First-principles data

1. triclinic Cu₂Ga₂O₅ (P1̄, no. 2): r²SCAN highest magnetic moment on any atom 0.60 μ_B, magnetization 0.00 T, energy of the lowest non-ferromagnetic order relative to the ferromagnetic state -60 meV per magnetic atom
2. hexagonal AlFeO₆Rh₂ (P6̄m2, no. 187): r2SCAN+U highest magnetic moment on any atom 3.66 μ_B, magnetization 0.00 T, energy of the lowest non-ferromagnetic order relative to the ferromagnetic state -300 meV per magnetic atom
3. tetragonal Co₂Pd₁₃Ti₅ (P4/m, no. 83): r²SCAN highest magnetic moment on any atom 1.56 μ_B, magnetization 0.04 T, magnitude of the spin polarization at the Fermi level 81 %, energy of the lowest non-ferromagnetic order relative to the ferromagnetic state 34 meV per magnetic atom
4. orthorhombic FeO₄Ru (P2₁2₁2, no. 18): r²SCAN highest magnetic moment on any atom 3.63 μ_B, magnetization 0.00 T
5. orthorhombic MnO₃Po (Pnma, no. 62): r2SCAN+U highest magnetic moment on any atom 4.22 μ_B, magnetization 0.00 T, energy of the lowest non-ferromagnetic order relative to the ferromagnetic state -27 meV per magnetic atom
6. CrHf7N4 (Pm): GGA-PBEsol highest magnetic moment on any atom 0.85 μ_B, magnetization 0.00 T, magnitude of the spin polarization at the Fermi level 0.00 %
7. orthorhombic Br₂Fe₂S (Pnma, no. 62): r2SCAN+rVV10 highest magnetic moment on any atom 3.18 μ_B, magnetization 0.00 T, energy of the lowest non-ferromagnetic order relative to the ferromagnetic state -180 meV per magnetic atom
8. triclinic CoCu₂O₅Sc (P1̄, no. 2): r2SCAN+U highest magnetic moment on any atom 0.62 μ_B, magnetization 0.00 T, energy of the lowest non-ferromagnetic order relative to the ferromagnetic state -42 meV per magnetic atom
9. TiMn3RuP4 (C2/m): r2SCAN+rVV10 highest magnetic moment on any atom 3.57 μ_B, magnetization 0.33 T, magnitude of the spin polarization at the Fermi level 28 %, energy of the lowest non-ferromagnetic order relative to the ferromagnetic state -85 meV per magnetic atom
10. monoclinic Ca₄Fe₃Mn₂O₂₄Y₄Zr₃ (Cc, no. 9): r²SCAN highest magnetic moment on any atom 3.85 μ_B, magnetization 0.00 T, energy of the lowest non-ferromagnetic order relative to the ferromagnetic state -83 meV per magnetic atom
11. orthorhombic BaNi (Cmcm, no. 63): r²SCAN (remark: the magnetic order is undecided) highest magnetic moment on any atom 0.19 μ_B, magnetization 0.00 T, magnitude of the spin polarization at the Fermi level 0.00 %, energy of the lowest non-ferromagnetic order relative to the ferromagnetic state -0.9 meV per magnetic atom
12. monoclinic Cs₂₃O₃₅Ti₁₂ (Cm, no. 8): r2SCAN+U (remark: the magnetic order is undecided) highest magnetic moment on any atom 0.38 μ_B, magnetization 0.01 T, energy of the lowest non-ferromagnetic order relative to the ferromagnetic state 0.0 meV per magnetic atom
13. tetragonal Cu₂Mn₃Te₄ (I4̄2m, no. 121): r2SCANh highest magnetic moment on any atom 4.43 μ_B, magnetization 0.00 T, energy of the lowest non-ferromagnetic order relative to the ferromagnetic state -161 meV per magnetic atom
14. tetragonal CrIr (P4/mmm, no. 123): r²SCAN highest magnetic moment on any atom 2.63 μ_B, magnetization 0.00 T, magnitude of the spin polarization at the Fermi level 0.00 %, energy of the lowest non-ferromagnetic order relative to the ferromagnetic state -234.4 meV per magnetic atom
15. triclinic Fe₃Mn₁₂NaNiO₃₆W₆ (P1, no. 1): r2SCAN+U highest magnetic moment on any atom 4.15 μ_B, magnetization 0.74 T, energy of the lowest non-ferromagnetic order relative to the ferromagnetic state -70 meV per magnetic atom
16. orthorhombic As₃Co₂Ta (Pmn2₁, no. 31): r2SCAN+rVV10 (remark: the magnetic order is undecided) highest magnetic moment on any atom 0.41 μ_B, magnetization 0.05 T, magnitude of the spin polarization at the Fermi level 25 %, energy of the lowest non-ferromagnetic order relative to the ferromagnetic state 0.0 meV per magnetic atom
17. Mn2CoZn (P42/mnm): r²SCAN highest magnetic moment on any atom 3.48 μ_B, magnetization 0.00 T, magnitude of the spin polarization at the Fermi level 0.00 %, energy of the lowest non-ferromagnetic order relative to the ferromagnetic state -119 meV per magnetic atom
18. orthorhombic B₁₂CuLa₄Mn₃Si₄ (C222, no. 21): r²SCAN highest magnetic moment on any atom 3.59 μ_B, magnetization 0.00 T, magnitude of the spin polarization at the Fermi level 0.00 %, energy of the lowest non-ferromagnetic order relative to the ferromagnetic state -155 meV per magnetic atom
19. CoPt4Zn5 (P4/m): r²SCAN (remark: the magnetic order is undecided) highest magnetic moment on any atom 1.36 μ_B, magnetization 0.00 T, magnitude of the spin polarization at the Fermi level 0.00 %, energy of the lowest non-ferromagnetic order relative to the ferromagnetic state -0.8 meV per magnetic atom
20. orthorhombic InSn₃V₂ (Cmmm, no. 65): r²SCAN highest magnetic moment on any atom 2.11 μ_B, magnetization 0.00 T, magnitude of the spin polarization at the Fermi level 0.00 %, energy of the lowest non-ferromagnetic order relative to the ferromagnetic state -247.4 meV per magnetic atom
21. HfMoCl8 (P2): r2SCAN+U+rVV10 highest magnetic moment on any atom 1.35 μ_B, magnetization 0.00 T, energy of the lowest non-ferromagnetic order relative to the ferromagnetic state -2 meV per magnetic atom
22. tetragonal OSnSr (P4/nmm, no. 129): r²SCAN (remark: the magnetic order is undecided) highest magnetic moment on any atom 0.24 μ_B, magnetization 0.03 T, magnitude of the spin polarization at the Fermi level 59 %, energy of the lowest non-ferromagnetic order relative to the ferromagnetic state 0.0 meV per magnetic atom
23. monoclinic Ba₃IrO₆ (C2/m, no. 12): r²SCAN highest magnetic moment on any atom 1.19 μ_B, magnetization 0.00 T, energy of the lowest non-ferromagnetic order relative to the ferromagnetic state -28 meV per magnetic atom
24. monoclinic O₅RuW (C2/m, no. 12): r2SCAN+rVV10 (remark: the magnetic order is undecided) highest magnetic moment on any atom 0.96 μ_B, magnetization 0.04 T, magnitude of the spin polarization at the Fermi level 48 %
25. LiZrCo4 (F-43m): r²SCAN highest magnetic moment on any atom 1.66 μ_B, magnetization 0.78 T, magnitude of the spin polarization at the Fermi level 70 %, energy of the lowest non-ferromagnetic order relative to the ferromagnetic state 71.4 meV per magnetic atom
26. orthorhombic CoSi₂Ta (Pnnm, no. 58): r²SCAN (remark: the magnetic order is undecided) highest magnetic moment on any atom 0.50 μ_B, magnetization 0.08 T, magnitude of the spin polarization at the Fermi level 15 %, energy of the lowest non-ferromagnetic order relative to the ferromagnetic state 2 meV per magnetic atom
27. hexagonal AsMnNi (P6₃mc, no. 186): r²SCAN highest magnetic moment on any atom 3.91 μ_B, magnetization 1.13 T, magnitude of the spin polarization at the Fermi level 57 %, energy of the lowest non-ferromagnetic order relative to the ferromagnetic state 67 meV per magnetic atom
28. trigonal Co₄Cu₃O₇ (P3̄m1, no. 164): r2SCAN+U highest magnetic moment on any atom 2.31 μ_B, magnetization 0.00 T, energy of the lowest non-ferromagnetic order relative to the ferromagnetic state -130 meV per magnetic atom
29. tetragonal Au₂F₆O₂ (I4₁/a, no. 88): r2SCAN+rVV10 (remark: the magnetic order is undecided) highest magnetic moment on any atom 0.57 μ_B, magnetization 0.14 T, magnitude of the spin polarization at the Fermi level 70 %, energy of the lowest non-ferromagnetic order relative to the ferromagnetic state 0.0 meV per magnetic atom
30. Li2FeF4 (I41/amd): r2SCAN+U highest magnetic moment on any atom 3.36 μ_B, magnetization 0.00 T, energy of the lowest non-ferromagnetic order relative to the ferromagnetic state -4 meV per magnetic atom
31. Ni2Al2O5 (Pmma): r2SCAN+U highest magnetic moment on any atom 1.67 μ_B, magnetization 0.00 T, energy of the lowest non-ferromagnetic order relative to the ferromagnetic state -84 meV per magnetic atom
32. PdRuMoO6 (P1): r²SCAN highest magnetic moment on any atom 0.97 μ_B, magnetization 0.00 T, magnitude of the spin polarization at the Fermi level 6 %